Computed values

a-In–Ga–Zn–O with cation ratio In:Ga:Zn = 1:4:1, O atom (neighbours Ga at 1.92 Å (which has 5 O), Ga at 1.95 Å (3 O), Zn at 2.04 Å (4 O), Ga at 2.14 Å (6 O); 2.47 Å from the defect) at an O vacancy holding two H (charge 0; as two H on metals; the missing O was bonded to 1 In, 1 Ga and 1 Zn; nearest metals Ga at 1.7 Å, Zn at 2.1 Å, In at 2.3 Å, Ga at 3.3 Å and Ga at 3.7 Å); LAK ΔSCF on r2SCAN geometries (remark: not checked against measurements; a learned potential made the glass); O 1s binding energy relative to the average for oxygen in the defect-free film: 0.52 eV
a-In–Ga–Zn–O with cation ratio In:Ga:Zn = 1:2:1, O atom (neighbours Ga at 1.88 Å (which has 4 O), Ga at 1.94 Å (5 O), Ga at 1.96 Å (4 O); 3.22 Å from the defect) at an O vacancy holding one H (charge +1; as H on metal; the missing O was bonded to 1 In and 2 Ga; nearest metals Ga at 1.8 Å, Ga at 2.2 Å, In at 3.3 Å, In at 3.4 Å and Ga at 3.5 Å); LAK on r2SCAN geometries (remark: such values missed their lab check; a learned potential made the glass); ¹⁷O quadrupolar coupling constant C_Q: 5.37 MHz; electric field gradient asymmetry parameter: 0.55
Mg in the symmetric tilt Σ3(112)/[1-10] GB of fcc Ir, 1 solute atom per 0.72 nm²; RPBE (remark: the same calculation in r2SCAN missed its lab check); segregation energy at the preferred site with respect to the substitutional position in bulk Ir (negative = exothermic): -0.08 eV
hydrogenated amorphous silicon carbonitride (SiCN:H) with 21% H; HSE06 on r2SCAN+rVV10 cells (remark: the glass is a bond-switching model); theoretical tail-to-tail band gap: 3.91 eV
Ga-Zn-O in the amorphous phase (Ga:Zn at. ratio 1:2), Zn atom (bonded to 4 O; 3.80 Å from the defect) at an O vacancy (charge 0; the missing O was bonded to 1 Ga and 2 Zn; nearest metals Zn at 1.3 Å, Ga at 1.6 Å, Zn at 1.7 Å, Zn at 3.4 Å and Ga at 3.5 Å); DFT (r2SCAN) (remark: such values missed their lab check; a learned potential made the glass); ⁶⁷Zn quadrupolar coupling constant C_Q: 23.7 MHz; electric field gradient asymmetry parameter: 0.54
4H-silicon carbide, substitutional Mg on the Si site (Mg_Si), 4H polytype, charge -1, nearly C3v symmetry, local vibrational mode: the 3rd highest of 4, mostly of atoms other than the defect's Mg, in a phonon gap; DFT (r2SCAN); fraction of the mode's kinetic energy on a C atom 2.09 Å from the defect's Mg atom: 0.57; fractional contribution to the mode kinetic energy from a Si atom in the neighbourhood of the defect: 0.07; fractional contribution of the defect's magnesium atom to the kinetic energy of the mode: 0.04
sublimation Ba2(C9H19N4)4(s) → Ba2(C9H19N4)4(g) (C9H19N4 has SMILES CC(=CC(C)=NN(C)C)[N-]N(C)C), molecular crystal, space group P-1, Z = 1 in the primitive cell; r2SCAN+rVV10//rev-vdW-DF2 (remark: the same calculation in rev-vdW-DF2 missed its lab check on differences between like compounds); sublimation energy at 0 K without ZPE: 242.5 kJ/mol; heat of sublimation at 298 K: 239.1 kJ/mol
MgZnO2(Pmc21):In_Mg 6.25%, 1.3×10²¹ cm⁻³, atomically ordered alloy, neutral dopants on a regular lattice, r2SCAN cell of the dopant-free crystal, SOC off; DFT (r2SCAN) (remark: the same calculation in HSE06 missed its lab check); theoretical ΔEg on doping (host-like band edges): -0.258 eV
α-aluminium oxide (space group R-3c, #167), Zn-C pair (Zn_Al–C_Al), charge +3, spin 3/2, about C3 symmetry, nucleus: O with 4 Al at 1.83 to 2.04 Å, 2.72 Å from the atom with the most spin, mean of 3 alike; hybrid DFT (HSE06) (remark: a state with opposed spins is lower; the ground state is unsure); p-orbital spin population in the atom's PAW sphere: 0.023 electrons
TiN (100) (bare starting surface, added hydrogen coverage 16.8 nm⁻²), recoil ejection of NH3 from the surface, NH3 launched as a whole along the outward normal, its N having 1 bond to surface Ti and lying 0.49 Å below the outermost atom, 0.71 nm² surface cell, T = 0 K; r2SCAN+rVV10 on r2SCAN geometries (remark: not checked against measurements); frozen-fragment dissociation energy for loss of neutral NH3: 1.70 eV
amorphous In-Ga oxide (In:Ga = 1:1), O atom (bonded to 1 In and 2 Ga; 2.31 Å from the defect) at an O vacancy (charge 0; the missing O was bonded to 2 In and 2 Ga; nearest metals Ga at 1.3 Å, In at 1.9 Å, In at 2.2 Å, Ga at 2.6 Å and Ga at 3.6 Å); DFT (r2SCAN) (remark: not checked against measurements; a learned potential made the glass; with the core hole its sign may differ); initial-state O 1s binding energy relative to the average for oxygen in the defect-free film: 0.27 eV; initial-state O 1s core-level shift (CLS) from the same atom's binding energy in the pristine structure: 0.18 eV
wurtzite aluminum nitride (space group P63mc, #186), Ti-Si pair (Ti_Al–Si_Al), charge 0, spin 1, about C1 symmetry, nucleus: Al with 4 N at 1.83 to 1.91 Å, 3.14 Å from the atom with the most spin; PBEsol on HSE06 geometries (remark: the isotropic part lacks core polarization); ²⁷Al Fermi contact coupling A_iso: 6.46 MHz; b(²⁷Al) = (A∥ − A_iso)/2: 0.57 MHz
amorphous ZnSnO3, reaction Sn-O + HF → Sn-F + H-O of one molecule with one Sn-O bond, at one 2.05 Å bond picked for a low transition state, with the attacked Sn bonded to 6 O, and the leaving O to 3 Sn at angles of 109° and 144° to the bond; r2SCAN+rVV10 (remark: barely checked against measurements; a learned potential made the glass; probably about 0.2 eV too low, to judge by coupled cluster on molecules; the search is unsure in glasses with a metal; the attacked bond doesn't fully break; the energy may include a settling of the glass); ETS (vs. free gas + empty glass): -0.12 eV
a-In–Ga–Zn–O with cation ratio In:Ga:Zn = 5:1:3, In atom (bonded to 5 O and 1 H; to 6 O without the defect; 2.24 Å from the defect) at an O vacancy holding one H (charge +1; as H on metal; the missing O was bonded to 3 In and 1 Zn; nearest metals Zn at 1.9 Å, In at 2.1 Å, In at 2.2 Å, In at 2.8 Å and Zn at 3.0 Å); DFT (r2SCAN) (remark: not checked against measurements; a learned potential made the glass; without the cell's charged background, about 0.2 eV higher per unit of positive charge; with the core hole its sign may differ); initial-state In 1s binding energy relative to the average for indium in the defect-free film: -0.10 eV; initial-state In 1s core-level shift (CLS) from the same atom's binding energy in the pristine structure: 0.31 eV
Sr/Nb co-substituted HfO2 (monoclinic, P21/c) with cation fractions of 3.12% and 6.25%, respectively, 0 GPa, Hf29Nb2SrO64 quasirandom supercell, single configuration; HSE06 on r2SCAN+rVV10 geometries (remark: not checked against measurements); total energy difference with respect to the polar Pca2_1 polymorph: -61.8 meV per formula unit
CH2CCHCHCHCCH adsorbed on Rh(100); r2SCAN+rVV10//rev-vdW-DF2 (remark: the same calculation in rev-vdW-DF2 missed its lab check on binding energies); Gibbs free energy change on adsorption (harmonic) at 200 °C and 10 Pa: -5.69 eV; Gibbs free energy change on adsorption (harmonic) at 300 °C and 10 Pa: -5.33 eV; Gibbs free energy change on adsorption (harmonic) at 400 °C and 10 Pa: -4.98 eV
perovskite BaZrO3 with 1 La for Ba and 1 N for O in 8 formula units, lowest arrangement found, stress-free, space group P1, pseudocubic axes a ≤ b ≤ c, single domain at 0 K and fixed strain; DFT-LDA (remark: the same calculation in r2SCAN+rVV10 missed its lab check; a very soft mode makes the permittivity uncertain along one axis; functionals disagree on whether it's polar; the cell is polar, so this may be a frozen ferroelectric's response); orientationally averaged static dielectric constant: 60.5; static dielectric tensor component εaa: 67.5; static dielectric constant along b: 70.8; c-axis static dielectric constant: 43.4
CoCl2(10-14) with one added CoCl2 unit, reaction Co(THF)2* + 2 Cl* → CoCl2(THF)2(g) at the added Co atom (originally bonded to 4 Cl), 1.49 nm² supercell; HSE06-D3(BJ)//r2SCAN+rVV10 (remark: not checked against measurements); E_des of the etch product: 1.58 eV
alpha-quartz germanium oxide, Y-F pair (Y_Ge–F_O), energetically preferred configuration in each charge state; DD-r2SCAN (remark: not checked against measurements); ΔV_rel (q = +1, EF = EV): 12.6 Å^3; defect relaxation volume in charge state +1 at EF = E_CBM: 20.2 Å^3
arsenic(III) selenide (space group C2/m, #12), substitutional Re on the As site (Re_As), 4i Wyckoff site, 6 Se neighbours, mean distance 2.68 Å; r2SCAN+rVV10 with HSE06 band edges (remark: spin-orbit coupling matters here, and is left out; less sure for a partly filled d or f shell; this method missed its lab check); ε(+/-) − Ev: 0.81 eV; Ec − ε(+/-): 0.26 eV
adsorbed Rh monomer on ML 1T-PtS2; transition-state theory on HSE06//r2SCAN+rVV10 with r2SCAN+rVV10's prefactor (remark: the same calculation in r2SCAN+rVV10 missed its lab check on barriers); k_hop per path along the easiest direction (T = 25 °C): 4.8e+09 s⁻¹; k_hop per path along the easiest direction (T = 100 °C): 1.9e+10 s⁻¹; k_hop per path along the easiest direction (T = 250 °C): 9.5e+10 s⁻¹; k_hop per path along the easiest direction (T = 400 °C): 2.3e+11 s⁻¹
the reaction Hf(CH3O)(CH3)* → Hf(CH3)* + CH3O* on Si-terminated HfSi(210) (axes b < c < a); rev-vdW-DF2 (remark: this method puts whole depositions too far uphill); ΔrE for separately adsorbed species: 1.01 eV
bilayer model 2 of a-SiO2 on top of a-InGaZnO4, added F atom (bonded to 1 Ga at 2.12 Å, 1 Zn at 2.14 Å and 1 In at 2.20 Å; 3.5 Å into the amorphous InGaZnO4 from the interface) at an O vacancy with added F (charge +1; 3.5 Å into the amorphous InGaZnO4 from the interface) in a stack; r2SCAN ΔSCF on HSE06 geometries (remark: atoms' shifts narrowly missed their lab check; one small model of the interface); F 1s core-level binding energy referenced to the a-InGaZnO4 VBM (calibrated against one experimental line): 684.32 eV
2L MoGe2N4 (parallel, AbBcBbA BcCaCcB), stacking listed bottom to top, anions in uppercase; rev-vdW-DF2 with spin-orbit coupling (remark: not checked against measurements); avg. ESP at upper-layer atoms minus avg. ESP at lower-layer atoms: 105.7 mV